Simulation summary

r2SCAN predicts that HfPt<sub>2</sub>Zn<sub>4</sub> [I4/mmm] has a formation energy of -0.37 eV/atom.
r2SCAN+rVV10 predicts that PbZnO<sub>3</sub> [R-3] has a formation energy of -1.25 eV/atom.
HSE06 predicts that Cu<sub>2</sub>BeGeSe<sub>4</sub> [I-42m] has a formation energy of -0.48 eV/atom.
r2SCAN+rVV10 predicts that InGe<sub>2</sub>SbTe<sub>5</sub> [P3m1] has a formation energy of -0.15 eV/atom.
r2SCAN predicts that MgHfAu4 [C2/m] has a formation energy of -0.58 eV/atom.
r2SCAN+U predicts that Sr<sub>5</sub>Mn<sub>5</sub>O<sub>13</sub> [P4/m] has a formation energy of -2.59 eV/atom.
r2SCAN gives Dy<sub>2</sub>FeC<sub>4</sub> [Ibam] a formation energy of -0.37 eV/atom.
HSE06 predicts that CaAsP<sub>2</sub> [P-1] has a formation energy of -0.67 eV/atom.